Computed values

rev-vdW-DF2 run on 2H-VS2 (P63/mmc) finished: volume per atom = 17 Å³ per atom
GFN1-xTB (tight binding) run on Pt7Ge (Fm-3m) finished: volume per atom = 16 Å³ per atom
DFT-PBEsol run on GaBP2 (P3m1) finished: volume per atom = 16 Å³ per atom
PET-MAD-S 1.6 (machine-learned potential) run on CsRbBr2F4 (R-3m) finished: volume per atom = 22 Å³ per atom
PET-MAD-S 1.6 (machine-learned potential) run on InGeTe2 (R-3m) finished: volume per atom = 28 Å³ per atom
DFT-PBEsol run on Co-Zn compound CoZn (P4/mmm) finished: volume per atom = 12 Å³ per atom
MACE-MPA-0 (machine-learned potential) run on titanium aluminum nitride (Ti7AlN2) (Fm-3m) finished: volume per atom = 14 Å³ per atom
SevenNet-l3i5 (machine-learned potential) run on Ru-Rh-Co-Al compound RuRhCo2Al4 (I4/mmm), ε_biax = +0.75% in the (001) plane finished: volume per atom = 13 Å³ per atom